We ran DFT-r2SCAN on a neutral Zr interstitial in HfZrTiPd4As4 (space group P1) (33-atom cell, from the pure elements) and found that its formation energy is -1.6 eV. When Na substituting for Li in LiBaSb (space group P63/mmc) (1 in 8) is calculated with DFT-HSE06 (remark: doubtful: it includes the strain energy of another functional's geometry), the substitution energy is 0.6 eV.